Calculated properties

With r²SCAN, we obtain for As2O5 [P41212] an electrons per atom (filled shells, As 4s) of 0.6, a band centre from the valence band top (filled shells, As 4s) of -10.15 eV, an electrons per atom (filled shells, As 4p) of 1.2, a band centre from the valence band top (filled shells, As 4p) of -6.02 eV, an electrons per atom (filled shells, O 2p) of 4.9 and a band centre from the valence band top (filled shells, O 2p) of -2.93 eV.